Q: What does r²SCAN give for Ca3ScNi8 [R3m]?
A: The Ca 3d projected DOS at the Fermi level (states/eV per Ca atom) is 0.33, the Sc 3d projected DOS at the Fermi level (states/eV per Sc atom) is 0.80 and the Ni 3d projected DOS at the Fermi level (states/eV per Ni atom) is 0.93.

Q: What does r²SCAN+rVV10 give for monoclinic Rb₃CeSc₂S₆ [C2/m]?
A: The per-atom electron population of the occupied Rb(4p) states is 6.0, the DOS-weighted average of E − E_VBM over occupied Rb 4p states is -12.26 eV, the per-atom electron population of the occupied Ce(5d) states is 1.8, the per-atom electron population of the occupied Ce(4f) states is 1.2, the DOS-weighted average of E − E_VBM over occupied Ce 4f states is -0.34 eV and the per-atom electron population of the occupied Sc(3d) states is 1.5.

Task: estimate the r²SCAN shifted to the HSE06 gap result for Ba3SrRe2N6 [P-3m1].
Answer: direct absorption onset at α = 1 μm⁻¹ 3.42 eV, computed absorption onset relative to the band gap 0.34 eV, direct absorption onset at α = 10 μm⁻¹ 4.24 eV, optical absorption coefficient for vertical transitions at a wavelength of 589 nm 0.00 per μm and maximum theoretical PV efficiency for a 0.5-micrometer-thick absorber (direct absorption only) 2.2 %

Q: What does r²SCAN give for tetragonal Ta₂FeRh [P4/mmm]?
A: The Fe-site μ_spin magnitude (incl. SOC) is 1.84 Bohr magnetons, the Rh-site μ_spin magnitude (incl. SOC) is 0.19 Bohr magnetons and the spin contribution to the total magnetic moment with SOC is 0.32 μB per formula unit.